With DD-PBE0 + transition-state theory with r2SCAN prefactors, we obtain for oxygen vacancy in amorphous mixed In–Zn oxide, metal ratio In:Zn = 1:1 (162-atom cell, configuration 3) (remark: a learned potential made the glass; not checked against measurements; corrected for the glass's own relaxation) a log D (base 10, D in cm²/s) for the +2 charge state at 100 °C of -16.6, a log D (base 10, D in cm²/s) for the +2 charge state at 200 °C of -13.6 and a log D (base 10, D in cm²/s) for the +2 charge state at 300 °C of -11.7.

With HSE06 + transition-state theory with r2SCAN prefactors, we obtain for interstitial H in amorphous In-Sn-Zn-O with an In:Sn:Zn atomic ratio of 3:1:2 (averaged over samples) (remark: a learned potential made the glass; the activation energy is too high, to judge by measurements on In-Ga-Zn oxides) a log D (base 10, D in cm²/s) for the +1 charge state at 100 °C of -16.7, a log D (base 10, D in cm²/s) for the +1 charge state at 200 °C of -13.6, a log D (base 10, D in cm²/s) for the +1 charge state at 300 °C of -11.6 and a log D (base 10, D in cm²/s) for the +1 charge state at 400 °C of -10.1.

With HISS + transition-state theory with r2SCAN prefactors, we obtain for interstitial H in amorphous In-Ti oxide (In:Ti = 5:1) (155-atom sample no. 1) (remark: a learned potential made the glass; the activation energy is too high, to judge by measurements on In-Ga-Zn oxides; the highest saddle's energy is only estimated) a log D (base 10, D in cm²/s) for the +1 charge state at 100 °C of -21.8, a log D (base 10, D in cm²/s) for the +1 charge state at 200 °C of -17.3, a log D (base 10, D in cm²/s) for the +1 charge state at 300 °C of -14.3 and a log D (base 10, D in cm²/s) for the +1 charge state at 400 °C of -12.2.

Calculations on oxygen vacancy (V_O) in amorphous indium gallium zinc oxide with In:Ga:Zn = 1:1:4 (156-atom cell, configuration 5) with HISS + transition-state theory with r2SCAN prefactors (remark: a learned potential made the glass; not checked against measurements; corrected for the glass's own relaxation) yield a log D (base 10, D in cm²/s) for the +2 charge state at 100 °C of -21.8.

With HSE06 (relaxed in HSE06) + transition-state theory with r2SCAN prefactors, we obtain for interstitial H in non-crystalline InGaZnO4 (averaged over samples) (remark: a learned potential made the glass; the activation energy is too high, to judge by measurements) a log D (base 10, D in cm²/s) for the +1 charge state at 100 °C of -18.3, a log D (base 10, D in cm²/s) for the +1 charge state at 200 °C of -14.8 and a log D (base 10, D in cm²/s) for the +1 charge state at 300 °C of -12.4.

Calculations on interstitial H in amorphous In-Ga-Mg-O with an In:Ga:Mg atomic ratio of 1:1:1 (154-atom cell, configuration 4) with DD-PBE0 + transition-state theory with r2SCAN prefactors (remark: a learned potential made the glass; the activation energy is too high, to judge by measurements on In-Ga-Zn oxides) yield a log10 of the effective defect diffusivity in cm²/s at 100 °C, Fermi level at the conduction band minimum, including trapping at charge -1 of -25.3, a log10 of the effective defect diffusivity in cm²/s at 200 °C, Fermi level at the conduction band minimum, including trapping at charge -1 of -20.1, a log10 of the effective defect diffusivity in cm²/s at 300 °C, Fermi level at the conduction band minimum, including trapping at charge -1 of -16.6 and a log10 of the effective defect diffusivity in cm²/s at 400 °C, Fermi level at the conduction band minimum, including trapping at charge -1 of -14.2.

With DD-PBE0 + transition-state theory with r2SCAN prefactors, we obtain for interstitial H in amorphous In-Ga-Zn-O with an In:Ga:Zn atomic ratio of 5:1:3 (168-atom cell, configuration 4) (remark: a learned potential made the glass; the activation energy is too high, to judge by measurements) a log D (base 10, D in cm²/s) for the +1 charge state at 100 °C of -17.0, a log D (base 10, D in cm²/s) for the +1 charge state at 200 °C of -14.1, a log D (base 10, D in cm²/s) for the +1 charge state at 300 °C of -12.2 and a log D (base 10, D in cm²/s) for the +1 charge state at 400 °C of -10.9.

Calculations on V_O in a-In2O3 (averaged over samples) with HISS + transition-state theory with r2SCAN prefactors (remark: a learned potential made the glass; not checked against measurements; some of HISS's saddles weren't converged) yield a log D (base 10, D in cm²/s) for the +2 charge state at 100 °C of -19.5, a log D (base 10, D in cm²/s) for the +2 charge state at 200 °C of -15.5, a log D (base 10, D in cm²/s) for the +2 charge state at 300 °C of -13.0 and a log D (base 10, D in cm²/s) for the +2 charge state at 400 °C of -11.1.

With HSE06 (relaxed in HSE06) + transition-state theory with r2SCAN prefactors, we obtain for oxygen vacancy in amorphous mixed Ga–Zn oxide, metal ratio Ga:Zn = 5:1 (174-atom cell, configuration 1) (remark: a learned potential made the glass; not checked against measurements; corrected for the glass's own relaxation; a lower path may be missing) a log10 of the effective defect diffusivity in cm²/s at 100 °C, Fermi level at the conduction band minimum, including trapping at charge 0 of -34.4.

Calculations on oxygen vacancy in amorphous mixed In–Zn oxide, metal ratio In:Zn = 2:1 (168-atom cell, configuration 3) with HISS + transition-state theory with r2SCAN prefactors (remark: a learned potential made the glass; not checked against measurements; corrected for the glass's own relaxation; a lower path may be missing) yield a log D (base 10, D in cm²/s) for the +2 charge state at 100 °C of -19.9, a log D (base 10, D in cm²/s) for the +2 charge state at 200 °C of -16.1, a log D (base 10, D in cm²/s) for the +2 charge state at 300 °C of -13.6 and a log D (base 10, D in cm²/s) for the +2 charge state at 400 °C of -11.8.

Calculations on interstitial H in amorphous In-Ga-O with an In/Ga atomic ratio of 1/2 (180-atom cell, configuration 2) with DD-PBE0 + transition-state theory with r2SCAN prefactors (remark: a learned potential made the glass; the activation energy is too high, to judge by measurements) yield a log D (base 10, D in cm²/s) for the +1 charge state at 100 °C of -16.7, a log D (base 10, D in cm²/s) for the +1 charge state at 200 °C of -13.5, a log D (base 10, D in cm²/s) for the +1 charge state at 300 °C of -11.5 and a log D (base 10, D in cm²/s) for the +1 charge state at 400 °C of -10.1.

Calculations on interstitial H in amorphous In-Ga-Zn-O with an In:Ga:Zn atomic ratio of 2:1:1 (171-atom cell, configuration 6) with HSE06 (relaxed in HSE06) + transition-state theory with r2SCAN prefactors (remark: a learned potential made the glass; the activation energy is too high, to judge by measurements) yield a log D (base 10, D in cm²/s) for the +1 charge state at 100 °C of -17.0, a log D (base 10, D in cm²/s) for the +1 charge state at 200 °C of -13.7, a log D (base 10, D in cm²/s) for the +1 charge state at 300 °C of -11.7 and a log D (base 10, D in cm²/s) for the +1 charge state at 400 °C of -10.2.

Calculations on interstitial H in amorphous In-Hf-Zn oxide (In:Hf:Zn = 3:1:2) (mean over samples) with DD-PBE0 + transition-state theory with r2SCAN prefactors (remark: a learned potential made the glass; the activation energy is too high, to judge by measurements on In-Ga-Zn oxides) yield a log10 of the effective defect diffusivity in cm²/s at 100 °C, Fermi level at the conduction band minimum, including trapping at charge -1 of -21.0, a log10 of the effective defect diffusivity in cm²/s at 200 °C, Fermi level at the conduction band minimum, including trapping at charge -1 of -16.8, a log10 of the effective defect diffusivity in cm²/s at 300 °C, Fermi level at the conduction band minimum, including trapping at charge -1 of -14.1 and a log10 of the effective defect diffusivity in cm²/s at 400 °C, Fermi level at the conduction band minimum, including trapping at charge -1 of -12.2.

With HSE06 + transition-state theory with r2SCAN prefactors, we obtain for interstitial H in amorphous In-Sn-O with an In/Sn atomic ratio of 9/1 (153-atom cell, configuration 6) (remark: a learned potential made the glass; the activation energy is too high, to judge by measurements on In-Ga-Zn oxides) a log D (base 10, D in cm²/s) for the +1 charge state at 100 °C of -20.1, a log D (base 10, D in cm²/s) for the +1 charge state at 200 °C of -16.1, a log D (base 10, D in cm²/s) for the +1 charge state at 300 °C of -13.4 and a log D (base 10, D in cm²/s) for the +1 charge state at 400 °C of -11.6.

Calculations on interstitial H in amorphous In-Ga-Sn-O with an In:Ga:Sn atomic ratio of 4:1:1 (155-atom cell, configuration 5) with DD-PBE0 + transition-state theory with r2SCAN prefactors (remark: a learned potential made the glass; the activation energy is too high, to judge by measurements on In-Ga-Zn oxides) yield a log D (base 10, D in cm²/s) for the +1 charge state at 100 °C of -20.4, a log D (base 10, D in cm²/s) for the +1 charge state at 200 °C of -16.3, a log D (base 10, D in cm²/s) for the +1 charge state at 300 °C of -13.6 and a log D (base 10, D in cm²/s) for the +1 charge state at 400 °C of -11.7.

Calculations on interstitial H in amorphous In-Ga-Zn-O with an In:Ga:Zn atomic ratio of 2:3:1 (174-atom cell, configuration 1) with HISS + transition-state theory with r2SCAN prefactors (remark: a learned potential made the glass; the activation energy is too high, to judge by measurements) yield a log D (base 10, D in cm²/s) for the +1 charge state at 100 °C of -18.3.

Calculations on interstitial H in amorphous In-Si-O with an In/Si atomic ratio of 14/1 (152-atom cell, configuration 3) with HISS + transition-state theory with r2SCAN prefactors (remark: a learned potential made the glass; the activation energy is too high, to judge by measurements on In-Ga-Zn oxides) yield a log D (base 10, D in cm²/s) for the +1 charge state at 100 °C of -18.6, a log D (base 10, D in cm²/s) for the +1 charge state at 200 °C of -15.0, a log D (base 10, D in cm²/s) for the +1 charge state at 300 °C of -12.6 and a log D (base 10, D in cm²/s) for the +1 charge state at 400 °C of -10.9.

Calculations on interstitial H in amorphous In-Ge-O with an In/Ge atomic ratio of 5/1 (averaged over samples) with HSE06 (relaxed in HSE06) + transition-state theory with r2SCAN prefactors (remark: a learned potential made the glass; the activation energy is too high, to judge by measurements on In-Ga-Zn oxides) yield a log D (base 10, D in cm²/s) for the +1 charge state at 100 °C of -16.7, a log D (base 10, D in cm²/s) for the +1 charge state at 200 °C of -13.6, a log D (base 10, D in cm²/s) for the +1 charge state at 300 °C of -11.5 and a log D (base 10, D in cm²/s) for the +1 charge state at 400 °C of -10.1.

Calculations on interstitial H in amorphous In-Ga-O with an In/Ga atomic ratio of 1/1 (180-atom cell, configuration 1) with HSE06 (relaxed in HSE06) + transition-state theory with r2SCAN prefactors (remark: a learned potential made the glass; the activation energy is too high, to judge by measurements) yield a log D (base 10, D in cm²/s) for the +1 charge state at 100 °C of -19.0, a log D (base 10, D in cm²/s) for the +1 charge state at 200 °C of -15.1, a log D (base 10, D in cm²/s) for the +1 charge state at 300 °C of -12.8 and a log D (base 10, D in cm²/s) for the +1 charge state at 400 °C of -11.1.

With r2SCAN + transition-state theory, we obtain for interstitial H in amorphous In-W oxide (In:W = 5:1) (165-atom sample no. 3) (remark: a learned potential made the glass; the activation energy is too high, to judge by measurements on In-Ga-Zn oxides) a log10 of the effective defect diffusivity in cm²/s at 100 °C, Fermi level at the conduction band minimum, including trapping at charge -1 of -17.0, a log10 of the effective defect diffusivity in cm²/s at 200 °C, Fermi level at the conduction band minimum, including trapping at charge -1 of -13.8, a log10 of the effective defect diffusivity in cm²/s at 300 °C, Fermi level at the conduction band minimum, including trapping at charge -1 of -11.7 and a log10 of the effective defect diffusivity in cm²/s at 400 °C, Fermi level at the conduction band minimum, including trapping at charge -1 of -10.2.